* Ge(110) surface with each topmost Ge atom bonded to one H atom, etch step (*Ge)(*GeH)2GeI + HI(g) → (*GeH)2GeI2 + *GeH (HI breaking the Ge-Ge back bond), 1.36 nm² slab model: r2SCAN+rVV10 (remark: its k-points omit Γ, so the gap may be too wide) HOMO level of the slab before the etch step (E$_{vac}$ = 0) -5.19 eV, vacuum-referenced lowest unoccupied eigenvalue of the slab prior to the step -3.13 eV
* OH-terminated α-cristobalite SiO$_2$(101) with 4.9 OH nm⁻² as single silanols, reaction O-Ge(OMe)3* + Se(SiMe3)2 → O-Ge(OMe)2(Se(SiMe3))* + SiMe3(OMe) (ligand swap with a co-reactant; following O-H* + Ge(OMe)4 → O-Ge(OMe)3* + MeOH; the grafted Ge is bonded to one O of the surface), lateral cell size 1.63 nm²: r2SCAN+rVV10 E$_{HOMO}$ (slab, vs. vacuum, before reaction) -7.39 eV, lowest unoccupied eigenvalue of the slab prior to the step (E$_{vac}$ = 0) -1.45 eV, Δμ$_⊥$ per cell (TS minus unreacted surface, positive toward vacuum) 0.29 e Å
* β-Si$_3$N$_4$(0001) terminated with 6.0 NH$_2$ and 6.0 NH groups per nm², reaction NH2* + H2O2 → OOH* + NH3 (surface group's replacement), lateral cell size 1.50 nm²: r2SCAN+rVV10 E$_{HOMO}$ (slab, vs. vacuum, before reaction) -4.24 eV, lowest unoccupied eigenvalue of the slab prior to the step (E$_{vac}$ = 0) -0.54 eV, vacuum-aligned highest occupied eigenvalue of the slab in the final state without any gas-phase product -4.27 eV, lowest unoccupied eigenvalue of the final-state slab (E$_{vac}$ = 0, any gas-phase product removed) -0.95 eV
* amorphous Si$_2$N$_2$O terminated with 1.7 NH$_2$, 3.4 OH and 3.4 NH groups per nm², etch step (*NH)2(*O)SiF + HCl(g) → (*NH)2SiClF + *OH (HCl breaking the Si-O back bond), starting coordination of the Si site: 1 F at 1.59 Å + 1 O at 1.64 Å + 2 N at 1.69, 1.71 Å, scissile bond 1.64 Å, A$_{cell}$ = 1.18 nm²: r2SCAN+rVV10 (remark: one patch of a glass that a learned potential made; one site of one small amorphous model; the surface is metastable, as it has a lower form) HOMO level of the slab before the etch step (E$_{vac}$ = 0) -5.53 eV, vacuum-referenced lowest unoccupied eigenvalue of the slab prior to the step -1.09 eV, Δμ$_⊥$ per cell (initial surface → TS, outward positive) -0.35 e Å, charge q on the reacting O at the TS geometry by Hirshfeld partitioning -0.16 e
* Si(100)-(2×1), with one Cl on each dimer atom, etch step (*Si)2SnCl2 + HCl(g) → (*Si)SnCl3 + *SiH (HCl breaking the Sn-Si back bond; once the site has reacted with 1 Cl2; Sn in place of the reacting Si atom), 1.18 nm² cell: r2SCAN+rVV10 (remark: includes the strain of a crowded layer; its k-points omit Γ, so the gap may be too wide) HOMO level of the slab before the etch step (E$_{vac}$ = 0) -6.19 eV, vacuum-referenced lowest unoccupied eigenvalue of the slab prior to the step -4.85 eV
* hexagonal La$_2$O$_3$, clean (0001) surface, etch step *LaF + HF(g) → *LaF-F + H (on 1 O) (HF splitting its H-F bond; once the site has reacted with 1 HF), 1.20 nm² slab model: r2SCAN+rVV10 HOMO level of the slab before the etch step (E$_{vac}$ = 0) -5.61 eV, vacuum-referenced lowest unoccupied eigenvalue of the slab prior to the step -1.33 eV, change in outward dipole moment per cell from the initial surface to the adsorbed products -0.33 e Å
* hydroxylated MgO(111) surface carrying 13.1 bridging OH groups per nm², etch step *Mg + *OH + HF(g) → *Mg-F + H2O(g) (HF turning OH into H2O), 0.91 nm² slab model: r2SCAN+rVV10 HOMO level of the slab before the etch step (E$_{vac}$ = 0) -3.82 eV, vacuum-referenced lowest unoccupied eigenvalue of the slab prior to the step -0.59 eV, vacuum-aligned highest occupied level of the product slab, free of gaseous products -4.11 eV, lowest unoccupied eigenvalue of the reacted slab, referenced to the vacuum level, with no gas-phase products present -0.82 eV
* hydroxylated monoclinic HfO2(-111), with 2.3 terminal OH and 2.3 bridging OH per nm², reaction O-TaCl4* + H2O → O-TaCl3(OH)* + HCl (co-reactant's ligand exchange; following O-H* + TaCl5 → O-TaCl4* + HCl; the grafted Ta is bonded to two O of the surface), 1.31 nm² cell: r2SCAN+rVV10 (remark: the reference surface relaxed to a lower form; the surface rearranged as it relaxed) E$_{HOMO}$ (slab, vs. vacuum, before reaction) -7.45 eV, lowest unoccupied eigenvalue of the slab prior to the step (E$_{vac}$ = 0) -4.10 eV, vacuum-aligned highest occupied eigenvalue of the slab in the final state without any gas-phase product -7.26 eV, lowest unoccupied eigenvalue of the final-state slab (E$_{vac}$ = 0, any gas-phase product removed) -3.55 eV
* bare (1-102) surface of α-Al$_2$O$_3$, etch step *Al + *OH + HCl(g) → *Al-Cl + H2O(g) (HCl turning OH into H2O; once the site has reacted with 1 HCl), 1.22 nm² slab model: r2SCAN+rVV10 HOMO level of the slab before the etch step (E$_{vac}$ = 0) -6.97 eV, vacuum-referenced lowest unoccupied eigenvalue of the slab prior to the step -2.26 eV, vacuum-aligned highest occupied level of the product slab, free of gaseous products -6.92 eV, lowest unoccupied eigenvalue of the reacted slab, referenced to the vacuum level, with no gas-phase products present -2.62 eV
* otherwise H-terminated Si(001)-(2×1), reaction Ga(CH3)2* + H* → GaCH3* + CH4(g) (elimination from an adsorbed fragment; the group's CH3 leaves with the other site's H) at neighbouring atoms of two dimers in one row (Ge-Ga(CH3)2 and Ge-H), lateral cell size 2.36 nm²: r2SCAN+rVV10 (remark: its k-points omit Γ, so the gap may be too wide) E$_{HOMO}$ (slab, vs. vacuum, before reaction) -5.20 eV, lowest unoccupied eigenvalue of the slab prior to the step (E$_{vac}$ = 0) -3.21 eV, vacuum-aligned highest occupied eigenvalue of the slab in the final state without any gas-phase product -5.22 eV
* bare β-Ga$_2$O$_3$(010) slab, etch step SF4(g) → F (on 2 Ga) + SF3 (on 1 O) (SF4 breaking its S-F bond), 1.37 nm² slab model: r2SCAN+rVV10 (remark: the surface is metastable, as it has a lower form) HOMO level of the slab before the etch step (E$_{vac}$ = 0) -6.44 eV, vacuum-referenced lowest unoccupied eigenvalue of the slab prior to the step -4.57 eV, change in outward dipole moment per cell from the initial surface to the adsorbed products -0.04 e Å
* 4H-SiC(0001), with one OH on each top Si atom, reaction O-H* + TiCl4 → O-TiCl3* + HCl (first ligand exchange), 0.98 nm² cell: r2SCAN+rVV10 (remark: on the hexagonally stacked one of this polytype's two terraces) E$_{HOMO}$ (slab, vs. vacuum, before reaction) -5.80 eV, lowest unoccupied eigenvalue of the slab prior to the step (E$_{vac}$ = 0) -3.02 eV, Δμ$_⊥$ per cell (TS minus unreacted surface, positive toward vacuum) -0.88 e Å
* monoclinic ZrO$_2$(001) bearing 7.5 bridging OH per nm² (hydroxylated), reaction O-H* + InMe3 → O-InMe2* + CH4 (first ligand exchange), lateral cell size 1.07 nm²: r2SCAN+rVV10 E$_{HOMO}$ (slab, vs. vacuum, before reaction) -7.10 eV, lowest unoccupied eigenvalue of the slab prior to the step (E$_{vac}$ = 0) -2.71 eV, Δμ$_⊥$ per cell (TS minus unreacted surface, positive toward vacuum) 0.16 e Å
* clean InP(001)-2×4 mixed-dimer model, reaction NH3(g) → NH2* + H* (dissociative adsorption; NH2 goes to the In atom and H to the P atom) at the two atoms of one dimer (bare In and bare P), lateral cell size 2.77 nm²: r2SCAN+rVV10 (remark: its k-points omit Γ, so the gap may be too wide) E$_{HOMO}$ (slab, vs. vacuum, before reaction) -4.67 eV, lowest unoccupied eigenvalue of the slab prior to the step (E$_{vac}$ = 0) -3.30 eV